Calculated properties

Q: What does HSE06 + SOC give for p-type carriers in SrBa<sub>2</sub>S<sub>3</sub> (space group Immm, orthorhombic)?
A: The maximum power factor per unit relaxation time (PF/τ) at 300 K is 26 ×10¹⁰ W/(m K² s), the maximum power factor per unit relaxation time (PF/τ) at 600 K is 66 ×10¹⁰ W/(m K² s) and the maximum power factor per unit relaxation time (PF/τ) at 900 K is 92 ×10¹⁰ W/(m K² s).